DFT results

Compound; Case; Functional; Result
Si(111) with an on-top H monolayer (one per top Si) plus an additional 5.2 HCl per nm²; recoil ejection of SiCl3 from the surface, recoil: 6.102 eV to whole SiCl3, direction: outward normal, surface attachment: 1 Si-Si bond, depth of group's Si below highest atom: 1.72 Å, cell: 1.15 nm², temperature: 0 K, one trajectory; r2SCAN molecular dynamics; "PE gain (t = 18.39 fs) 0.33 eV; PE gain (t = 35.99 fs) 0.85 eV; PE gain (t = 55.79 fs) 1.44 eV; PE gain (t = 77.79 fs) 2.02 eV; PE gain (t = 104.19 fs) 2.57 eV; PE gain (t = 137.19 fs) 3.39 eV"
(110) surface of tungsten, initially bare, with 7.1 fluorine atoms added per square nanometer; recoil ejection of F from the surface, 0.85 nm² slab at 0 K, outermost F with 2 bonds to substrate W, launched at 5.525 eV along the outward normal, single run; r2SCAN molecular dynamics; "PE gain (t = 7.43 fs) 1.05 eV; PE gain (t = 16.1 fs) 2.51 eV; PE gain (t = 24.9 fs) 3.45 eV; PE gain (t = 37.89 fs) 4.13 eV; PE gain (t = 53.38 fs) 4.42 eV; PE gain (t = 67.61 fs) 4.50 eV"